Compound & Symmetry & System & Theory & Average outward displacement of the defect's nearest neighbors [Å] & Greatest distance moved by any host atom [Å] \\
\hline
Al$_{3}$InP$_{4}$ & P$\bar{4}$3m & neutral V$_{\mathrm{P}}$, cell size N$_{atoms}$ = 32 & GGA-PBEsol & -0.200 & 0.781 \\
BaSrTi$_{2}$O$_{6}$ & R3m & neutral V$_{\mathrm{Ti}}$ (site 2 of 2), cell size N$_{atoms}$ = 30 & GGA-PBE & 0.232 & 0.467 \\
W$_{4}$SSe$_{7}$ & P3m1 & neutral V$_{\mathrm{Se}}$ (site 3 of 7), cell size N$_{atoms}$ = 36 & PBE+D3(BJ) & -0.078 & 0.087 \\
Fe$_{4}$Si$_{3}$Ge & R3 & neutral Fe$_{\mathrm{Si}}$, cell size N$_{atoms}$ = 32 & r²SCAN & -0.004 & 0.154 \\
ZrTaC$_{2}$ & R$\bar{3}$m & neutral V$_{\mathrm{Zr}}$, cell size N$_{atoms}$ = 28 & GGA-PBEsol & 0.054 & 0.077 \\
Cd$_{2}$MgS$_{3}$ & P3m1 & neutral V$_{\mathrm{S}}$ (next to 1 Cd and 3 Mg), cell size N$_{atoms}$ = 24 & GGA-PBEsol & -0.206 & 0.781 \\
Ge₃SSeTe & Cm & neutral Ge_Te center, 24-atom cell & GGA-PBEsol & -0.250 & 0.326 \\
VW$_{2}$NbS$_{8}$ & P3m1 & neutral v$_{\mathrm{S}}$ (site 1 of 8), cell size N$_{atoms}$ = 36 & PBE+D3(BJ) & -0.021 & 0.028 \\